Computed values

| Compound | Symmetry | Case | Method | Result |
|---|---|---|---|---|
| InTi2N MAX phase | - | under uniaxial strain of -1.5% in the [11-20] direction | r2SCAN | volume 14 Å^3/atom |
| trigonal SnSTe | P3m1 | under uniaxial strain of +2% in the [0001] direction | r2SCAN | D(E) averaged from about 0.4 eV below to about 0.4 eV above E_F 0.268 states/eV per atom |
| CdIn2GeO6 | P-6m2 | - | AM05 | D(E) averaged from about 0.2 eV below to about 0.2 eV above E_F 0.079 states/eV per atom |
| tetragonal Al2GaGd5 | I4/mcm | - | PBE+U | lattice parameter a 7.796 angstrom; c-axis length 14.44 angstrom |